{"compound": "PbHfO3", "space_group": "P21/m", "system": "(010) surface, 10.3 Å film", "method": "GGA-PBEsol", "ionization energy [eV]": 5.2}
{"compound": "PbSnSSe", "space_group": "Pm", "system": "sheet, 1 layer", "method": "HSE", "remark": "doubtful", "ionization energy [eV]": 5.3}
{"compound": "ordered Cd₀.₈Hg₀.₂O", "space_group": "I4/m, tetragonal", "system": "(0 0 1) face, 9.4 Å film", "method": "HSE", "ionization energy [eV]": 5.4}
{"compound": "AgCd₂AlS₄", "space_group": "I4̄2m, tetragonal", "system": "(1 0 0) face, 8.6 Å film", "method": "DFT-LDA", "ionization energy [eV]": 6.2}
{"compound": "Sr₄BiTe₂Br", "space_group": "I4/mmm, tetragonal", "system": "(1 0 0) face, 16.4 Å film", "method": "r2SCAN+D3(BJ)-ATM", "ionization energy [eV]": 3.7}
{"compound": "Ga₄AlPSb₄", "space_group": "Imm2, orthorhombic", "system": "(1 0 0) face, 8.5 Å film", "method": "r²SCAN", "ionization energy [eV]": 4.8}
{"compound": "MgZnSi2O6", "space_group": "C2/c", "system": "(001) surface, 9.9 Å film", "method": "HSE12", "ionization energy [eV]": 8.0}
{"compound": "AlNbO4", "space_group": "I41md", "system": "(110) surface, 9.1 Å film", "method": "r2SCAN+D3(BJ)", "ionization energy [eV]": 8.1}
{"compound": "PbFe₂HfO₆", "space_group": "Pmn2₁, orthorhombic", "system": "(0 1 0) face, 11.1 Å film", "method": "r²SCAN", "remark": "not the ground state", "ionization energy [eV]": 5.4}
{"compound": "RbCrVCl₆", "system": "slab cut parallel to the (112̄0) plane, about 9 Å thick, with I for the outermost Cl", "method": "r²SCAN", "ionization energy [eV]": 5.5}
{"compound": "NiBi₂F₈", "system": "two-dimensional structure", "method": "GGA-PBEsol", "ionization energy [eV]": 7.0}
{"compound": "CdHg₄Se₂Te₃", "space_group": "I4̄m2, tetragonal", "system": "(1 0 0) face, 4.5 Å film", "method": "r²SCAN", "ionization energy [eV]": 5.4}
{"compound": "ScSH", "space_group": "P6̄m2, hexagonal", "system": "(112̄0) face, 8.7 Å film", "method": "WC", "ionization energy [eV]": 5.0}
{"compound": "Li₂PtF₆ (lithium hexafluoroplatinate(IV))", "space_group": "P4₂/mnm, tetragonal", "system": "(1 0 0) face, 4.6 Å film", "method": "mTASK", "ionization energy [eV]": 8.4}
{"compound": "AgZn₂AlSe₄", "space_group": "I4̄2m, tetragonal", "system": "(1 0 0) face, 14.4 Å film", "method": "HISS", "ionization energy [eV]": 6.7}
{"compound": "CaLa2ThN4", "space_group": "I4/mmm", "system": "(100) surface, 10.2 Å film", "method": "r²SCAN", "ionization energy [eV]": 2.8}
{"compound": "HgZnTe2", "space_group": "I-42d", "system": "(110) surface, 6.7 Å film", "method": "MS-B86bl", "ionization energy [eV]": 5.0}
{"compound": "half-Heusler VRuSb", "system": "(1 1 0) face, 12.7 Å film", "method": "r²SCAN", "ionization energy [eV]": 4.4}
{"compound": "RbCrF₆", "space_group": "R3̄, rhombohedral", "system": "(112̄0) face, 7.5 Å film", "method": "BLYP", "ionization energy [eV]": 7.1}
{"compound": "NaIrS₂", "space_group": "P3̄m1, trigonal", "system": "(112̄0) face, 9.1 Å film", "method": "GGA-PBEsol", "ionization energy [eV]": 4.5}
{"compound": "SrNiO₃ (strontium nickelate)", "space_group": "P6₃mc, hexagonal", "system": "(101̄0) face, 13.9 Å film", "method": "SOGGA", "ionization energy [eV]": 4.0}
{"compound": "ordered PbSe₀.₇₅Te₀.₂₅", "space_group": "P4/mmm, tetragonal", "system": "(1 1 0) face, 6.2 Å film", "method": "r²SCAN", "ionization energy [eV]": 4.5}
{"compound": "Mg2Pb2Se3Te", "space_group": "P1", "system": "(010) surface, 10.4 Å film", "method": "MS1", "remark": "doubtful: the cell's symmetry or starting geometry may have kept it from a lower structure", "ionization energy [eV]": 4.8}
{"compound": "tetragonal double perovskite barium yttrium tantalate", "system": "(1 0 0) face, 5.9 Å film", "method": "HSE", "ionization energy [eV]": 5.7}
{"compound": "Ag₂CdSiS₃Se", "space_group": "Cm, monoclinic", "system": "(0 1 0) face, 15.7 Å film", "method": "HISS+SOC", "ionization energy [eV]": 6.9}
{"compound": "RbKSb2S4", "space_group": "C2", "system": "(100) surface, 7.6 Å film", "method": "HISS", "ionization energy [eV]": 4.9}
{"compound": "Li₂BaSrBi₂", "space_group": "P3̄m1, trigonal", "system": "(112̄0) face, 4.9 Å film", "method": "DFT-LDA", "ionization energy [eV]": 2.9}
{"compound": "ordered Sb₂S₁.₅Te₁.₅", "space_group": "P2/m, monoclinic", "system": "two-dimensional structure, 2 layers", "method": "HSE06+D3(BJ)", "ionization energy [eV]": 5.1}
{"compound": "Rb₂ReI₆", "space_group": "Fm3̄m, cubic", "system": "(1 1 1) face, 6.5 Å film", "method": "TASK", "remark": "not the ground state", "ionization energy [eV]": 5.9}
{"compound": "Sr₂AsI", "system": "slab cut parallel to the (112̄0) plane, about 9 Å thick (on the ordered crystal's own axes)", "method": "rev-vdW-DF2", "ionization energy [eV]": 3.6}
{"compound": "BiNbO₄ (bismuth orthoniobate)", "space_group": "I4₁/a, tetragonal", "system": "(0 0 1) face, 8.4 Å film", "method": "vdW-DF3-opt2", "ionization energy [eV]": 7.3}
{"compound": "HgZnSe2", "space_group": "I-42d", "system": "(110) surface, 8.3 Å film", "method": "N12-SX", "ionization energy [eV]": 5.9}